Q: What does PBEsol give for hexagonal Ag₅Mg (P6̄2m)?
A: The density of states within about 0.2 eV of the Fermi energy is 0.279 states/eV per atom, the free-carrier plasma energy averaged over all directions is 8.088 eV, the ħω_p,ab is 7.891 eV, the Drude ħω_p (c-axis component) is 8.469 eV, the ρ_0λ averaged over transport directions is 9.523 10⁻¹⁶ Ω m² and the basal-plane resistivity scaling figure of merit (ρ_0λ) is 9.733 10⁻¹⁶ Ω m².

Q: What does r2SCAN give for monoclinic S₅SeSr₆ (C2/m)?
A: The softest optical mode frequency at q = 0 (negative if unstable) is 97.50 cm⁻¹.

Task: estimate the EAM (force field) result for TaWCo4 (Cmmm) (remark: doubtful: it relaxed to a cell whose proportions differ from the given one's by over 8%).
Answer: G_Hill 48.81 GPa, isotropic Young's modulus in the Voigt–Reuss–Hill (VRH) scheme 134.8 GPa, ν_H 0.381, polycrystalline longitudinal sound velocity 4.440 km/s, transverse acoustic velocity v_T in polycrystalline form 1.947 km/s and θ_D from elastic constants 279.0 K

Task: estimate the vdW-DF-C09 result for cubic MgOSc₃ (Pm3̄m).
Answer: E_f -1.4 eV/atom

Q: What does HSE06 give for hexagonal AlCZr₂ (P6₃/mmc) (fixed Nb₂AlC cell)?
A: The density of states within about 0.2 eV of the Fermi energy is 0.287 states/eV per atom.

Task: estimate the PET-MAD-S 1.6+D3(BJ) (machine-learned potential) result for monoclinic Cd₅MgS₆ (Cm) (under biaxial strain of -2.4% in the (010) plane).
Answer: strain energy per atom 7.138 meV/atom and average in-plane stress (tensile positive) -1.917 GPa

Task: estimate the OFR2 result for ZrTiSi (I4/mmm).
Answer: V/N 17 Å3/atom

Task: estimate the r2SCAN result for rhombohedral PdSi₂Zr (R3̄m).
Answer: E_f -0.6 eV/atom

Task: estimate the PBEsol result for monoclinic Bi₄GaIn₅P₂ (C2) (fixed In₅GaAs₂Bi₄ cell) (remark: without LO-TO splitting).
Answer: maximum zone-center phonon frequency (no LO-TO splitting) 282 cm⁻¹

Task: estimate the r2SCAN result for AlB₂Mn₂ MAB phase (under biaxial strain of +1% in the (001) plane).
Answer: softest optical mode frequency at q = 0 (negative if unstable) 215.0 cm⁻¹

Task: estimate the HSE06 result for La4Lu3ScO12 (P-1).
Answer: V/N 14 Å3/atom

Task: estimate the r2SCAN result for rock-salt InTe (applied [001]–[110] shear of +4.5%).
Answer: density of states within about 0.2 eV of the Fermi energy 0.476 states/eV per atom, average band velocity magnitude at E_F 9.446 10⁵ m/s, strain energy per atom 3.064 meV/atom and σ_shear 0.720 GPa

Task: estimate the mBEEF result for ScNbO4 (I41/a) (remark: doubtful: it includes the strain energy of another functional's geometry).
Answer: E_f -3.4 eV/atom

Task: estimate the r2SCAN result for rhombohedral CaIn₂O₆Sn (R3).
Answer: V/N 13 Å3/atom

Task: estimate the LDA result for Cs2PdClBr3 (Amm2).
Answer: calculated minimum direct energy gap 1.371 eV

Q: What does SCAN give for hexagonal N₂SSbTi₄ (P6̄m2) (fixed Ti₄AsN₂S cell)?
A: The density of states within about 0.2 eV of the Fermi energy is 0.348 states/eV per atom.

Task: estimate the HSE06 result for α-CTa₂ (P3̄m1).
Answer: density of states within about 0.2 eV of the Fermi energy 0.205 states/eV per atom

Task: estimate the PBEsol result for orthorhombic AlGaInZr (Pmmm).
Answer: intrinsic resistivity at 300 K 18 micro-ohm cm

Task: estimate the r2SCAN result for monoclinic CdGeLi₂S₂Se₂ (C2) (remark: doubtful).
Answer: hole effective mass m_h* harmonically averaged over directions 0.593 m₀

Q: What does PBEsol give for FrLuS2 (P63/mmc)?
A: The softest optical mode frequency at q = 0 (negative if unstable) is 35.40 cm⁻¹, the mean high-frequency relative permittivity is 5.651, the long-wavelength index of refraction (isotropic average) is 2.377 and the extraordinary minus ordinary refractive index is -0.083.

Task: estimate the PBEsol result for tetragonal Ba₃Ca (I4/mmm) (fixed Ba₃Sr cell).
Answer: density of states within about 0.2 eV of the Fermi energy 1.806 states/eV per atom, average band velocity magnitude at E_F 2.074 10⁵ m/s, free-carrier plasma energy averaged over all directions 1.948 eV, ħω_p,ab 1.943 eV, Drude ħω_p (c-axis component) 1.958 eV and ρ_0λ averaged over transport directions 33.26 10⁻¹⁶ Ω m²

Task: estimate the rVV10 result for monoclinic N₆Zn (P2₁/c) (+2% (001) biaxial strain, out-of-plane dimension fixed) (remark: without LO-TO splitting).
Answer: maximum zone-center phonon frequency (no LO-TO splitting) 2166 cm⁻¹

Task: estimate the LDA result for tetragonal Pt₂RhZn (P4/mmm).
Answer: E_f -0.3 eV/atom

Task: estimate the PBEsol result for orthorhombic Ag₃CuNi₂Sn₂ (Amm2).
Answer: compression modulus 127 GPa

Task: estimate the PET-OMat-S (machine-learned potential) result for orthorhombic Al₂In₂NSb₃ (Pmm2).
Answer: V/N 27 Å3/atom

Q: What does MACE-MPA-0 (machine-learned potential) give for tetragonal AgBaGa₃ (I4mm) (under biaxial strain of +2.4% in the (001) plane)?
A: The strain energy per atom is 4.508 meV/atom and the average in-plane stress (tensile positive) is 1.249 GPa.

Q: What does HSE06 give for CdMg2SeTe2 (I-4m2)?
A: The E_f is -1.0 eV/atom.

Q: What does r2SCAN give for trigonal As₂Ba₂Sr (P3̄m1)?
A: The transverse acoustic velocity v_T in polycrystalline form is 1.660 km/s and the θ_D from elastic constants is 166.9 K.

Task: estimate the SevenNet-0 (machine-learned potential) result for orthorhombic Ag₄InSn (Amm2).
Answer: V/N 20 Å3/atom

Task: estimate the LC-ωPBE result for delafossite AgAlO₂ (R3̄m) (under 12 GPa pressure).
Answer: calculated minimum direct energy gap 9.020 eV

Q: What does r²SCAN+rVV10 give for trigonal Br₆ScSnTl (P312) (uniaxial strain ∥ [11̄00]: +0.75%)?
A: The strain energy per atom is 0.042 meV/atom and the tension-positive uniaxial stress is 0.053 GPa.

Q: What does rev-vdW-DF2 give for rhombohedral CInTi₂ (R3m)?
A: The E_f is -0.7 eV/atom.